PBEsol run on AlScY2N4 (Pmmm) finished: formation energy = -1.55 eV/atom
HSEsol run on GaCa3O (Pm-3m), +1.6% biaxial strain in the (001) plane (remark: doubtful: the k-mesh, or the interpolation on it, may be too coarse) finished: volume per atom = 21.9 Å³ per atom
HSE06 run on CsGeSbI6 (P312) finished: lowest zone-centre optic mode frequency (negative when imaginary) = -29.79 cm-1
HSE06+D3 run on Lu2S2BrI (Pmm2) finished: a-axis lattice constant = 4.022 Å, length of lattice vector b = 5.262 Å, c-axis lattice parameter = 8.866 Å, theoretical density = 5.494 g/cm^3, mean nearest-neighbour (NN) spacing = 2.734 Å
N12 run on LiIr2Y2 (Immm) finished: volume per atom = 19.3 Å³ per atom
r2SCAN run on Al3Ru2 (I4/mmm), -1.5% biaxial strain in the (110) plane finished: lowest zone-centre optic mode frequency (negative when imaginary) = 146.2 cm-1
PBEsol run on FeKF6 (R-3m) finished: formation energy = -2.18 eV/atom
r2SCAN run on AlNi2Mo (P4/mmm) finished: K_0 = 214 GPa
r2SCAN run on GaIn4As5 (Cm) finished: highest Gamma-point phonon wavenumber of the calculated cell = 244.2 cm-1
r2SCAN run on SnTiO4 (I-4m2) finished: volume per atom = 12.7 Å³ per atom
HSE06 run on LaSeF (Cmcm) finished: a-axis lattice constant = 5.853 Å, length of lattice vector b = 12.59 Å, c-axis lattice parameter = 4.354 Å, theoretical density = 4.905 g/cm^3, mean nearest-neighbour (NN) spacing = 2.623 Å, average distance between La and its 3 nearest neighbours = 2.459 Å
HISS run on TiGa3InSb5 (R3m), on the lattice of InGa3AlSb5 finished: net spin moment = 0.10 Bohr magnetons per atom
PBEsol run on NbRb2CsSe3Te (Cm) finished: low-frequency dielectric constant = 8.1
PBEsol run on Be2Rb2Br5Cl (Cm) finished: average electronic part of the relative permittivity = 2.861, polarization-averaged long-wavelength refractive index = 1.692
r2SCAN run on GaNaGeO4 (I-4) finished: volume per atom = 14.3 Å³ per atom
r2SCAN+D3(BJ)-ATM run on TiSrO3 (P21/m) finished: average electronic part of the relative permittivity = 3.368, polarization-averaged long-wavelength refractive index = 1.835; vs observed: TiSrO3 (Pm-3m): electronic permittivity = 6.2 (from n squared); TiSrO3 (cubic, Pm-3m): refractive index = 2.41 (298 K)